We ran r²SCAN+rVV10 on the reaction Si-Si + NH3 → Si-NH2 + H-Si of one molecule with one Si-Si bond in Si₄₀O₇₀ model of amorphous SiOₓ with x = 1.75 (lowest-lying among such bonds considered) (remark: barely checked against measurements; the glass is a bond-switching model; probably about 0.2 eV too low, to judge by coupled cluster on molecules) and found that its transition-state energy (relative to the free gas and the empty glass) is 1.32 eV.

When interstitial Al in AlN (total magnetic moment 1 μB for q = +2 and 0 μB for q = +1) is calculated with DD-r²SCAN (remark: one charge is never the lowest (negative U); such barriers missed their lab check, and real ones can be far lower), the classical capture barrier from the configuration-coordinate curves (electron capture at charge +2) is 0.78 eV, the Marcus capture barrier (electron capture at charge +2) is 0.26 eV and the Marcus capture barrier (hole capture at charge +1) is 1.46 eV.

We ran r²SCAN+rVV10 on CF₄ on chlorine-terminated monoclinic HfO₂(1̄11) with terminal and bridging Cl densities of 2.3 and 6.9 per nm² (intact molecule, surface coverage 0.76 nm^-2) (remark: not checked against measurements) and found that its adsorption energy (negative if bound) is -0.21 eV.

When a random distribution of Zn on the Al sublattice of CuAl₂ (No. 140) (defect-to-lattice-site ratio 24.8:100, corresponding to 37% of the aluminum positions) is calculated with GGA-PBEsol, the density of states at the Fermi level is 0.34 states/(eV atom).

When a surface Pt atom (bonded to 8 Pt, and to Al of the adsorbate; level with the adsorbate-free surface's top heavy atom; one of 3 alike) beside the adsorbed product of the step AlMe2* → AlMe* + Me* (earlier: AlMe3 monomer dissociates at its bond to Me) on bare Pt(111) (coverage 0.94 per nm²) is calculated with r²SCAN+rVV10 (remark: one Me had left the Al atom beforehand, which the equation doesn't show; the program warned about the relaxation's electronic state; the product may have lower forms), the shortest bond length Pt-Pt is 2.75 Å, the longest bond length Pt-Pt is 2.80 Å and the bond length Pt-Al (to the adsorbate) is 2.69 Å.

We ran HSE06 hybrid DFT on substitutional Pt paired with an O interstitial in Si (ground-state configuration in each charge state) (remark: a charge isn't stable at this strain) and found that its transition level above the valence band top at -2% biaxial strain in the (001) plane in the most favourable orientation (+1/0) is -0.173 eV, its transition level above the valence band top at +2% biaxial strain in the (001) plane in the most favourable orientation (+1/0) is -0.119 eV and its transition level above the valence band top at -1% strain under uniaxial stress along [110] in the most favourable orientation (+1/0) is -0.022 eV.

We ran r²SCAN+rVV10 on a zero-bias junction of w-Al₀.₈₆Sc₀.₁₄N(0001) with N-terminated NbN(111) on both sides (8 cation planes thick, ordered alloy with zigzag chains of the rarer cation, rock-salt NbN strained to fit the film, single domain, at the interface that the polarization points away from) (remark: not checked against measurements; an electrode reconstructed; an interface reacted; the film reconstructed here) and found that its areal density of contacts from the film's N to the electrode's Nb is 8.2 per nm², its shortest length of contacts from the film's N to the electrode's Nb is 2.01 Å, its mean length of contacts from the film's N to the electrode's Nb is 2.11 Å, its areal density of contacts from the film's Sc to the electrode's N is 3.3 per nm², its shortest length of contacts from the film's Sc to the electrode's N is 2.43 Å and its mean length of contacts from the film's Sc to the electrode's N is 2.50 Å.

When the polar Pca2₁ phase of Hf₀.₅Zr₀.₅O₂ with 3.12 cat.% Ca and 6.25 cat.% Ta (stress-free, Zr₁₅Hf₁₄Ta₂CaO₆₄ SQS supercell, one configuration) is calculated with r²SCAN+rVV10 (remark: not checked against measurements), the mean optical permittivity is 4.92.

When one HF molecule on a free-standing h-BN sheet one atomic layer thick with a hole made by removing 16 atoms in four pyrene-fused rings, its 10 edge atoms each bearing a single H (after relaxation the defect differs on its two sides, one called upper) is calculated with rev-vdW-DF2 on r²SCAN+rVV10 geometries (remark: r2SCAN+rVV10 missed its lab check on the few such cases measured; partly strain, at r2SCAN+rVV10's lattice constant; only a gas that has settled in a well meets a barrier), the energy relative to the free gas (at the transition state for passing through) is -0.193 eV.

We ran optB88-vdW//rev-vdW-DF2 on dissociation of adsorbed Al(dmap)I2 into adsorbed AlI₂ and adsorbed dmap on Al-terminated Ni₂Al₃(101̄1) (dmap: 1-dimethylamino-2-propoxide) (remark: the same calculation in rev-vdW-DF2 missed its lab check; the barrier may be far too high, as the path may not begin at the reactant's lowest pose; DFT didn't follow the whole path; further bonds break past the saddle) and found that its activation barrier from the adsorbed reactant is 0.71 eV and its energy of the transition state relative to the gas-phase reactant is -1.47 eV.

We ran BEEF-vdW on rev-vdW-DF2 geometries on an ordered monolayer of the carboxylic acid C9H18O2 (R-COOH → RCOO* + ½ H2, R = octyl) on clean Rh(111) single-crystal surface (4.6 molecules/nm², 2 per cell) (remark: this kind of calculation missed its lab check; such changes were mostly too negative) and found that its change in work function on coating is -1.44 eV.

When the elementary step CHNH₂* → NH₂* + CH* on Ti₅Si₃(0001) with mixed Si/Ti termination is calculated with r²SCAN+rVV10//rev-vdW-DF2 (remark: the same calculation in rev-vdW-DF2 missed its lab check; run without spin, with rev-vdW-DF2's change with spin added; the program warned about an electronic state), the activation barrier from the adsorbed reactant is 0.74 eV.

We ran r²SCAN on r²SCAN+rVV10 geometries on a surface Ti atom (bonded to 5 N, and to C of the adsorbate; 0.1 Å below the adsorbate-free surface's top heavy atom) beside intact adsorbed CH2 on bare TiN (100) substrate (surface coverage 0.86 nm⁻²) and found that its Bader charge of Ti (ground state) is 1.84 e and its Bader charge of Ti (with the core hole, counting its charge) is 1.47 e.

When the band of the rock of CH3 bonded to N (mixed with the antisymmetric N-C stretch of CH3 bonded to N; the 3rd highest in wavenumber of 4 such; one mode per cell) at the reacting site after the step SiMe3(NMe2) → SiMe3* + NMe2* on clean h-La₂O₃(0001) surface (simulation cell of 1.2 nm²) is calculated with rev-vdW-DF2 (remark: not checked against measurements; the product may have lower forms), the infrared intensity (per cell, field normal to the surface) is 0.0 km/mol.

We ran rev-vdW-DF2 on the band of the C-C stretch of CH bonded to two C (mixed with the bend of CH bonded to two C; the highest in wavenumber of 4 such; one mode per cell) at the reacting site after the step RuCp2 → Ru(C5H5)* + C5H5* on bare Al(111) (1.1 nm² cell) (remark: not checked against measurements; the product may have lower forms) and found that its infrared intensity (per cell, field normal to the surface) is 0.1 km/mol.

We ran r²SCAN-D4//ωB97X-D3(BJ) on the gas-phase ligand exchange IrHF5 + BH3 → IrH2F4 + BH2F (remark: not checked against measurements; a species has a lower, rearranged form; strong spin-orbit coupling is left out) and found that its reaction enthalpy at 298 K is -227.4 kJ/mol.